We ran RPBE//rev-vdW-DF2 on the dissociation of adsorbed HCHO into adsorbed CH$_2$ and O on O-precovered Ru(0001) (11.8 O atoms per nm²) (1.02 nm² of surface per periodic cell) (remark: the barrier may be too high, as the path starts above the reactants' lowest state; the layer rearranges into a higher form than its reference, and a lower one may exist) and found that its reverse reaction barrier with respect to separately adsorbed products is 1.35 eV, its apparent activation barrier, referenced to the gas-phase reactant is 1.85 eV and its change in transition-state energy from the clean surface, with both energies relative to the gas is 1.60 eV.

When the reaction SiH2Cl2* → SiH2Cl* + Cl* on Co/Si-terminated CoSi(100) precovered with 1.9 (EtCp) per nm² (1.56 nm² cell) is calculated with optB88-vdW//rev-vdW-DF2 (remark: the same calculation in rev-vdW-DF2 missed its lab check on clean surfaces' barriers; the barrier may be too high, as the path starts above the reactants' lowest state), the reverse reaction barrier with respect to separately adsorbed products is 0.70 eV and the apparent activation barrier, referenced to the gas-phase reactant is -1.10 eV.